Computed values

| Compound | System | Method | Remark | Base-10 logarithm of the uptake rate on Cu(110) relative to HfO2 at 250 °C |
|---|---|---|---|---|
| clean Cu(110) compared with amorphous HfO2 with an OH density of 6.7 nm⁻² | initial uptake of MoO2Cl2 with no inhibitor, precursor at 10 Pa | transition-state theory on rev-vdW-DF2//r2SCAN+rVV10 (no better than guessing on published processes) | this method missed its lab check on sticking probabilities; first steps on ideal surfaces, not a film's selectivity; one patch of a glass that a learned potential made; this approach missed its lab check on selectivity; uptake on Cu(110) may be too high | 0.0 |